First-principles data

According to MEAM (force field), B20 PtAl has a cell volume per atom of 14.5 A^3/atom.